TaNbC₂ [No. 187] was studied in DFT (PBEsol), where its formation energy equals -0.45 eV/atom.